Computed values

formula; symmetry; system; functional; electron affinity χ [eV]
Y3BiO7; P-1; (010) surface, ending in 3 O over Y, from the bulk band edges; HSE; 4.0
ZnFeAlO4; Imma; (001) surface, ending in half a plane of Al2O4 over Zn, from the bulk band edges; HSE; 6.1
CuBSeS; I212121; (011) surface, ending in Cu over Se, from the bulk band edges; r²SCAN; 3.0
(10-11)-oriented Ca3Cu2Zn2P4 surface; P-3m1, #164; terminated by Ca (out of CaP), with Cu, P (out of CaP) and P beneath, from the bulk band edges; r²SCAN; 2.1